DFT results

When Ba2MnMoO6 (R-3m) is calculated with r2SCAN+U, the mh (∥ ab) is 3.6 m_e and the hole effective mass along the c axis is 8.5 m_e.

When Sr2Pd3AgSb4 (P-4m2) is calculated with r2SCAN meta-GGA, the mean Bader basin volume V_Bader of Sr is 19.9 Å³, the mean Bader basin volume V_Bader of Pd is 23.0 Å³, the mean Bader basin volume V_Bader of Ag is 21.5 Å³ and the mean Bader basin volume V_Bader of Sb is 27.4 Å³.

We ran r2SCAN+U on ZrV3O9 (Cc) and found that its 300 K effective density of valence-band states NV is 3.4e+20 cm^-3, its energy separation to the next valence band of the same spin is 0.00 eV and its separation of the valence-band edges of the two spin channels is 2.41 eV.

We ran r2SCAN meta-GGA on CaNiPuS3 (Cmcm) and found that its average Ca Bader charge is 1.53 e, its average Ni Bader charge is 0.30 e, its average Pu Bader charge is 1.77 e and its average S Bader charge is -1.20 e.